Simulation summary

monoclinic PdTa2S3Se3 [Cm, #8], two-dimensional crystal, 2-layer stack by PBE+D3(BJ) (remark: doubtful) => workfunction 5.34 eV
tetragonal SnBi(100) slab [I-4m2, #119], 12.4 Å thick by DFT (PBE) => workfunction 4.01 eV
Ag2CuAl [P3m1], (11-20) surface, 7.1 Å film by DFT (PBE) => workfunction 4.34 eV
AgZn3 [P-6m2], (11-20) surface, 7.2 Å film by DFT (PBE) => workfunction 4.23 eV
alpha-WB(110) slab [I4_1/amd, #141], 4.4 Å thick by DFT (r2SCAN) => workfunction 4.63 eV
PbSi2 [P3m1], (11-20) surface, 6.3 Å film by rev-vdW-DF2 (remark: doubtful) => workfunction 4.74 eV
L12 PtNi3(111) slab [Pm-3m, #221], 10.6 Å thick by DFT (PBEsol) => workfunction 5.30 eV
WMoSi4, (100) film, about 9 Å thick ({110} on the underlying tetragonal axes), with Ta for the outermost Mo by DFT (r2SCAN) => workfunction 4.06 eV